When an O atom (bonded to 1 In and 2 Ga; 2.87 Å from the defect) at an O vacancy (charge +2; the missing O was bonded to 1 In and 2 Ga; nearest metals Ga at 2.1 Å, In at 2.3 Å, Ga at 3.1 Å, Ga at 3.5 Å and In at 3.6 Å) in amorphous In-Ga oxide (In:Ga = 1:5) is calculated with HSE06 on r²SCAN geometries (remark: such values missed their lab check; a learned potential made the glass), the ¹⁷O QCC (C_Q) is 5.16 MHz.
We ran r²SCAN ΔSCF on r²SCAN+rVV10 geometries on an O atom (in a molecule with no bond to the surface; bonded to C and Hf; one of 4 alike) of intact adsorbed Hf(OMe)4 on α-cristobalite SiO₂(101) surface with 2.4 OSi(CH3)3 and 2.4 OH groups per nm² (surface coverage 0.61 nm⁻²) (remark: not checked against measurements; one of several forms of this termination) and found that its change in oxygen 1s binding energy from that of oxygen bonded to carbon and hafnium in hafnium(IV) methoxide vapour is -0.45 eV, its initial-state part of the O 1s shift (relative to O bonded to C and Hf in gaseous Hf(OMe)4) is 0.25 eV and its final-state (screening) part of the O 1s shift (relative to O bonded to C and Hf in gaseous Hf(OMe)4) is -0.70 eV.
We ran RPBE//r²SCAN+rVV10 on a neutral Se atom on Ge's site in Ge(110)-H surface (1.36 nm² surface cell) (remark: r2SCAN+rVV10 missed its lab check) and found that its E(layer 3) − E(layer 6) is 0.01 eV and its E_seg(6→4), negative = favourable is -0.02 eV.
When N on Si's site with added H near the interface of SiO2 on Si0.75Ge0.25(001) strained to Si (depth in Si₀.₇₅Ge₀.₂₅ = 2.4 Å, relative to interface 1) is calculated with TASK (remark: one site in one model; includes a wider rearrangement of the stack; the same calculation in HSE06 missed its lab check), the 0/-1 trap level above the Si₀.₇₅Ge₀.₂₅ valence band edge is 0.53 eV.
We ran ωB97X-D3(BJ) on the gas-phase protonolysis Co(acac)2 + HI → Co(acac)I + Hacac (Hacac: acetylacetone (enol), acac: acetylacetonate) and found that its distance between the Co and O atoms of the reacting bond in the first reactant is 1.95 Å, its Mayer bond order in reactant 1 of the Co–O bond involved in the reaction is 0.97, its q_Hirshfeld(Co) in the first reactant is 0.43 e, its internuclear distance of the reacting H–I bond in the second reactant is 1.61 Å and its H–I Mayer bond order in the second reactant (reacting bond) is 0.99.
When one O atom on free-standing graphene with a divacancy whose 4 rim atoms are replaced by O is calculated with RPBE-D3(0) on r²SCAN+rVV10 geometries (remark: r2SCAN+rVV10 missed the one such barrier measured; bonds of the sheet break open; a lower site may be missing; only between two bound sites, not for getting free; changing places with one of the sheet's atoms may be far easier; changing places with one of the sheet's atoms is probably far easier; partly strain, at r2SCAN+rVV10's lattice constant), the activation energy for crossing the sheet from the site where it lands is 1.13 eV.
We ran RPBE on an ordered alloy with beryllium at a site fraction x = 1/16 on the germanium sublattice of germanium [Fd-3m] (neutral Ge₁₅Be supercell, space group F-43m) and found that its lattice constant a_avg expressed for the parent unit cell is 5.750 Å.
When Ge on Al's site next to Si on Al's site in α-Al2O3 [R-3c] (charge -1, spin 1/2, about C3 symmetry) is calculated with DD-PBE0 on HSE06 geometries (remark: this charge is never the stable one), the integrated spin density summed over all Al sites is 0.08 electrons, the integrated spin density summed over all Ge sites is 0.56 electrons, the integrated spin density summed over all O sites is 0.36 electrons and the integrated spin density summed over all Si sites is 0.00 electrons.
When N vacancy close to the Al₀.₂₅Ga₀.₇₅N(0001)/Al₂O₃ interface (interface 2: N-polar Al₀.₂₅Ga₀.₇₅N(000-1) against Al₂O₃, site 3.5 Å into Al₀.₂₅Ga₀.₇₅N with 4 Ga neighbours) is calculated with HSE06 (remark: one site in one model; a metastable level; not converged with the cell's size; this method missed its lab check; includes rebonding), the vertical CTL from q = +3 to q = +2 with respect to the Al₀.₂₅Ga₀.₇₅N VBM is 2.24 eV, the Franck-Condon relaxation energy in charge state +2 after the vertical transition from +3 is 1.01 eV, the vertical CTL from q = +2 to q = +3 with respect to the Al₀.₂₅Ga₀.₇₅N VBM is 0.07 eV, the Franck-Condon relaxation energy in charge state +3 after the vertical transition from +2 is 1.16 eV and the mass-weighted atomic displacement on charge capture or emission, ΔQ (+3/+2) is 4.8 amu^½ Å.
We ran PBEsol on Pd_4 on bare Si(100)-p(2×2) featuring buckled surface dimers, no passivation (most stable configuration found, no reaction with the surface) (remark: the same calculation in r2SCAN+rVV10 missed its lab check; an atom lies within the surface; includes the cost of raising sunken adatoms to the surface; the intact adatom is only metastable; rests on an intact structure that is metastable against reacting with the surface; the flat form isn't level) and found that its energy released per atom when isolated adatoms aggregate into the cluster (positive if exothermic) is 0.05 eV.
We ran r2SCAN on the Fᵢ–S_N pair in gallium nitride (charge 0, Cs symmetry, local vibrational mode: the 5th highest of 7, in a phonon gap) (remark: its lab check passed, but had no case like this) and found that its harmonic wavenumber ν̃ is 390 cm-1 and its harmonic LVM frequency with S-34 replacing one S-32 atom located 2.35 Å from the defect's F atom is 387 cm-1.
We ran LDA on a Ga₂SSe bilayer of GaSe-type layers in AbbA CbbC stacking, the lower layer Se-Ga-Ga-S and the upper S-Ga-Ga-Se from the bottom (stacking notation starts at the bottom, capitals mark anions) (remark: not checked against measurements) and found that its valence band edge referenced to the upper vacuum level is -5.699 eV and its conduction-band minimum (CBM) measured from the upper-surface vacuum level is -4.003 eV.
We ran HSE06 on W_Hf in HZO [Pc] (polar orthorhombic phase, Hf and Zr in alternate (001) planes, charge -1, spin 3/2, about C1 symmetry, nucleus: Zr with 7 O at 2.05 to 2.24 Å, 3.41 Å from the atom with the most spin) (remark: not checked against measurements; the sign means little, as η is near 1) and found that its quadrupole interaction constant eQV_zz/h for zirconium-91 is -16.3 MHz and its η_Q is 0.91.
We ran r²SCAN+rVV10 on an uncharged 180° domain wall in an SnS-type monolayer of SnGeSe2 (Ge and Se above, Sn and Se below) (started on a row with a lower metal, two walls per 10 cells) (remark: not checked against measurements; the wall may be at a saddle, and functionals differ widely) and found that its σ_DW (negative if stripe domains are more stable) is 106.54 meV/Å, its DW thickness via the steepest gradient between neighboring rows is 4.3 Å and its peak polar displacement between the walls normalised to that of the uniformly polarised layer is 0.99.
We ran r²SCAN+rVV10 on trisilylamine adsorbed on bare Ti(0001) (coverage 0.84 per nm², reacted: split into Si3NH3 (on Ti) and 6 × H (on Ti), 6 Si-H bonds opened) (remark: may include a change of the slab's magnetic state; the slab's magnetism is unchecked; the slab's magnetism is probably much exaggerated) and found that its adsorbate-induced work-function shift, Δφ is 0.16 eV and its absolute value of the Hirshfeld magnetic moment on the adsorbate is 0.20 μ_B.
We ran binary-encounter-Bethe (BEB) theory on G0W0 levels//ωB97X-D3(BJ) on gaseous Si(NMe2)(OMe)3 (name: (dimethylamino)trimethoxysilane) (remark: not checked against measurements) and found that its electron-impact TICS at 10 eV is 0.181 Å², its electron-impact TICS at 12 eV is 0.765 Å², its electron-impact TICS at 15 eV is 2.76 Å², its electron-impact TICS at 20 eV is 8.06 Å², its electron-impact TICS at 30 eV is 16.3 Å² and its electron-impact TICS at 50 eV is 23.5 Å².